HSE06 predicts that Si0.5Ge0.5 on (110) Si with S substitution for either Ge or Si at the interface (1.19×10¹⁴ per cm²) (remark: the alloy is an ordered stand-in) has an energy on the substitutional site in the interior of Si relative to the main interface site of 0.10 eV, a total energy with the impurity replacing Ge in the first atomic layer of Si0.5Ge0.5 minus that with it at the main interface site of 0.00 eV, an energy of an interstitial at the interface relative to the main interface site of -0.28 eV, an energy change on moving the impurity from the main interface site to the Ge site in the second atomic layer of Si0.5Ge0.5 of 0.02 eV and an energy change on moving the impurity from the main interface site to the Ge site in the bulk of Si0.5Ge0.5 of -0.04 eV.
HSE06 gives P-4m2 InGaP2(001) [zincblende (100)] on F-43m CuBr(100), fit 2 (remark: not checked against measurements) a barrier height for holes going from InGaP2 to CuBr of -0.52 eV and a barrier height for electrons going from CuBr to InGaP2 of -0.90 eV.
r2SCAN with hybrid band edges predicts that amorphous La0.6Hf0.4O1.7 on 4H-SiC (remark: a learned potential made the glass) has a VBO (barrier for holes) of 2.071 eV.
r2SCAN with HSE06 band edges predicts that NbIr3 on a GaN (10-10) substrate (remark: this method failed its lab check) has an electron injection barrier of 0.85 eV and a hole injection barrier of 2.30 eV.
r2SCAN+rVV10 predicts that Au (001)/B-terminated aluminium diboride-type HfB2 (0001) has an ideal work of separation (W_sep) of 2.95 J/m2, a work of adhesion (capped at twice the metal surface energy) of 2.79 J/m2, a wetting angle θ of 0 deg and an interfacial distance of 2.10 angstrom.
r2SCAN with hybrid band edges gives a 4H-SiC channel with a BO1.09N0.27 dielectric (remark: a learned potential made the glass) a VBO (barrier for holes) of 2.266 eV.
r2SCAN with HSE06 band edges gives HfRu on a Ga2AsP (001) substrate (remark: this method failed its lab check) an electron injection barrier of 0.91 eV and a hole injection barrier of 0.90 eV.
r2SCAN+rVV10 gives Sn (100)/lithium niobate-type LiTaO3 (11−20) an interfacial distance of 2.16 angstrom.
r2SCAN+rVV10 with HSE06 band edges predicts that Fe(110) on AlF3(01−12) (rhombohedral trifluoride structure) has an electron injection barrier of 2.54 eV.
r2SCAN+rVV10 with HSE06 band edges predicts that the ZnO2H2 (010) [P2_12_12_1]/MoTe2 (0001) [P6_3/mmc] heterointerface has a barrier height for holes going from ZnO2H2 to MoTe2 of -2.30 eV and a barrier height for electrons going from MoTe2 to ZnO2H2 of 1.41 eV.
r2SCAN with HSE06 band edges gives RhTe2 on an AlGaSb2 (001) substrate (remark: this method failed its lab check) an electron injection barrier of 0.56 eV and a hole injection barrier of 0.29 eV.
r2SCAN with HSE06 band edges predicts that ZrB2 on a CdZnTe2 (110) substrate (remark: this method failed a lab check: a barrier's change between two contacts on one III–V crystal; this method failed a lab check: a barrier's change between two nitrides or other such compounds on Si or Ge) has an electron injection barrier of 0.42 eV and a hole injection barrier of 1.06 eV.
r2SCAN+rVV10 with HSE06 band edges gives Ti (0001)/wolframite-type MgWO4 (010) an electron injection barrier of 0.67 eV.
r2SCAN+rVV10 with HSE06 band edges gives BP (110) [F-43m] contacted by Nb3Sn (110) [Pm-3n] (remark: this method failed a lab check: a barrier's change between two metals on one substrate) an electron injection barrier of 0.58 eV and a hole injection barrier of 1.37 eV.
r2SCAN gives Ni2In on a diamond (111) substrate an interfacial energy of 3.31 J/m2.
r2SCAN gives VCoSi on an AlAs (001) substrate an interfacial energy of 1.89 J/m2.